Computed values

Task: estimate the r2SCAN result for the 180° domain wall on (21-30) in wurtzite BeO (an IDB* with a kink every 2½ cells, whose step moves those kinks, at -2% biaxial strain across the polar axis) (remark: not checked against measurements).
Answer: areal energy density of the domain wall 263.6 mJ/m², domain-wall migration barrier per unit area 218.3 mJ/m² and polarization difference across the domain wall 260.1 μC cm⁻²